Computed values

r²SCAN+rVV10 gives the reaction N2H4(g) → N2H3* + H* (dissociative adsorption; N2H3 goes to the Al adatom and H to the N rest atom) at an adatom and the nearest rest atom (bare Al and bare N) on clean Al-adatom AlN(000$\bar{1}$)-(2×2) surface (1.00 nm² cell) a N-Al distance at the transition state (a bond that the reaction forms) of 1.96 Å, a H-N distance at the transition state (a bond that the reaction forms) of 1.43 Å, a N-H distance at the transition state (a bond that the reaction breaks) of 1.31 Å and a lower bound on the transition state's imaginary frequency of 1275 cm-1.